Computed values

Within r2SCAN+rVV10, Mg1 Se1 (#216) is found to have a density of 2.51 g/cm³, an energy above competing phases of 186 meV/atom and a cohesive energy of 3.55 eV/atom. When Mg1 Se1 (phase not stated) is measured, the cohesive energy is 662 kJ/mol, or 3.43 eV per atom (heats of formation). When Mg1 Se1 (rock salt, Fm-3m) is measured, the density is 4.21 g/cm³.